DFT results

K2MgZrSe3S [#12], ordered C2/m structure with 50% unlike-atom pairs; PET-OMat-S (machine-learned potential); formation enthalpy: -1.34 eV per atom
C3H3BrO2 [Cmc21], at 3 GPa; HSE06+D3; strong-absorption edge at α = 10 × 10⁴ cm⁻¹: 3.972 eV; optical reflectance for 589 nm light: 9.673 %; real refractive index (589 nm): 1.903; imaginary refractive index (589 nm): 0.000; real refractive index (193 nm): 2.102; imaginary refractive index (193 nm): 0.245
W2RhNi8 [C2/m]; r²SCAN; volume: 11.6 Å³ per atom
PdNi2Au2In [#156]; WC (remark: doubtful: the cells may differ in a second way, such as a distortion that only some of them made, so their differences needn't come from the stated change); N(E) within ~0.2 eV of EF: 0.663 states/eV per atom
PbAl2HfO6 [#38]; PBEsol; formation enthalpy: -2.78 eV per atom
Cs2FeF6 [P-3m1], no spin; LDA; N(E) within ~0.4 eV of EF: 0.925 states/eV per atom
BaNiGe2 [#166]; BLYP; N(E) within ~0.2 eV of EF: 0.439 states/eV per atom; Fermi-surface average of vF: 5.088 10⁵ m/s
LiRuO3 [#161]; PBEsol; formation enthalpy: -1.40 eV per atom
FeGaIn [#47]; PBEsol; volume: 16.7 Å³ per atom
SiHBr3 [P63]; vdW-DF-cx (remark: doubtful: it relaxed to a cell whose proportions differ from the given one's by over 8%); volume: 29.8 Å³ per atom
MnCoF6 [R-3]; CHGNet 0.3.0 (machine-learned potential); shear modulus (VRH average): 22.16 GPa; isotropic Young's modulus in the Voigt–Reuss–Hill (VRH) scheme: 52.79 GPa; elastic stiffness coefficient c11: 51.53 GPa; elastic stiffness coefficient c12: 0.39 GPa; elastic stiffness coefficient c13: 27.51 GPa; elastic stiffness coefficient c33: 66.16 GPa
Al4S2Se3Te [#6]; mTASK; calculated bandgap energy: 1.20 eV